First-principles data

| crystal | space group | system | theory | remark | isotropic hyperfine coupling constant of ¹⁷⁷Hf [MHz] | ¹⁷⁷Hf anisotropic hyperfine parameter b (A∥ = a + 2b) [MHz] |
|---|---|---|---|---|---|---|
| monoclinic HfO2 | P2_1/c | H–Si defect pair (H(i)–Si(Hf)), charge 0, spin 1/2, about C1 symmetry, nucleus: Hf with 7 O at 2.04 to 2.24 Å, 3.37 Å from the atom with the most spin | r2SCAN on HSE06 geometries | this charge is never the stable one; the isotropic part lacks core polarization | 11.6 | 0.83 |